DFT results

| compound | system | functional | remark | upper temperature limit of the ALD window (scanned from 50 to 400 °C) [°C] |
|---|---|---|---|---|
| thermal atomic layer deposition of CoAl from Co(CO)3(NO), followed by Al(CH3)2Cl and then H2, on the mixed Al/Co-terminated CoAl(110) surface | doses: 10 Pa for 2 s then 100 Pa for 10 s then 100 Pa for 10 s, with 5 s purges | a mean-field microkinetic model on rev-vdW-DF2 (worse than guessing on published processes) | this model missed its lab check; growth from the precursor alone may be false; the model has no sink for the precursor's carbon, so any that stays limits growth; no sign that the precursor is stable; saturation is unsure, as dense layers rebuild the surface; the precursor may go on decomposing, so the real window may end far lower; the film may be impure | 400 |
| Ru thermal ALD on the Ru(0001) surface with Ru(acac)3 as the precursor and NH3 as the co-reactant | doses: 10 Pa for 2 s then 100 Pa for 10 s, with 5 s purges, acac: acetylacetonate | a mean-field microkinetic model on rev-vdW-DF2 (worse than guessing on published processes) | this model missed its lab check; the model has no sink for the precursor's carbon, so any that stays limits growth; no sign that the precursor is stable; rests on which adsorbates are assumed to crowd each other; the precursor may go on decomposing, so the real window may end far lower; the film may be impure | 400 |
| thermal ALD of Ir on Ir(111) from Ir(Me-amd)(CO)2, then H2O2 | doses: 10 Pa for 2 s then 100 Pa for 10 s, with 5 s purges, Me-amd: N,N'-dimethylacetamidinate | a mean-field microkinetic model on rev-vdW-DF2 (worse than guessing on published processes) | this model missed its lab check; the model has no sink for the precursor's carbon, so any that stays limits growth; no sign that the precursor is stable; rests on which adsorbates are assumed to crowd each other; the precursor may go on decomposing, so the real window may end far lower; the film may be impure; by-products leave only because the model's crowding weakens their binding; near this end, the outcome rests on a by-product's vapour pressure, which is very unsure | 300 |
| thermal ALD of Rh on Rh(111) from Rh(cod)Cp, then N2H4 | doses: 10 Pa for 2 s then 100 Pa for 10 s, with 5 s purges, cod: 1,5-cyclooctadiene | a mean-field microkinetic model on optB88-vdW//rev-vdW-DF2 (worse than guessing on published processes) | this model missed its lab check; the model has no sink for the precursor's carbon, so any that stays limits growth; no sign that the precursor is stable | 400 |
| thermal atomic layer deposition of Mo on Mo(321) from MoOCl4 and B2H6, with MoOCl4 dosed first | doses: 10 Pa for 2 s then 100 Pa for 10 s, with 5 s purges | a mean-field microkinetic model on RPBE//rev-vdW-DF2 (worse than guessing on published processes) | this model missed its lab check; every site acts as a step edge in the model; saturation is unsure, as dense layers rebuild the surface; near this end, etching may be this functional's error | 275 |
| RhF6/purge/SiH4/purge sequence for thermal RhSi ALD on MnP-structured RhSi(011) with Si termination (cell axes b < a < c) | doses: 10 Pa for 2 s then 100 Pa for 10 s, with 5 s purges | a mean-field microkinetic model on rev-vdW-DF2 (worse than guessing on published processes) | this model missed its lab check; some by-products' volatility is assumed; saturation is unsure, as dense layers rebuild the surface; rests on which adsorbates are assumed to crowd each other; the precursor may go on decomposing, so the real window may end far lower; the film may be impure; a dose's limit may be the assumed depth at some temperatures | 400 |
| thermal ALD of CoSi on Co/Si-terminated CoSi(100) from CoCp(CO)2, then Si2Cl6, then H2 | doses: 10 Pa for 2 s then 100 Pa for 10 s then 100 Pa for 10 s, with 5 s purges | a mean-field microkinetic model on RPBE//rev-vdW-DF2 (worse than guessing on published processes) | this model missed its lab check; growth from the precursor alone may be false; the model has no sink for the precursor's carbon, so any that stays limits growth; no sign that the precursor is stable; some by-products' volatility is assumed | 225 |
| NiSi2 thermal ALD with alternating Ni(CH2CHCH2)2 and Si2H6 pulses, Ni(CH2CHCH2)2 first, on Si-terminated NiSi2(111) | doses: 10 Pa for 2 s then 100 Pa for 10 s, with 5 s purges | a mean-field microkinetic model on r2SCAN+rVV10//rev-vdW-DF2 (worse than guessing on published processes) | this model missed its lab check; growth from the precursor alone may be false; the model has no sink for the precursor's carbon, so any that stays limits growth; no sign that the precursor is stable; saturation is unsure, as dense layers rebuild the surface; a dose's limit may be the assumed depth at some temperatures; near this end, the cycles swing, perhaps falsely, and their mean is taken | 250 |